First-principles data

MoTaTi2S8 (space group Pmm2, #25) was studied in r2SCAN+rVV10, where its volume equals 19.2 Å3/atom.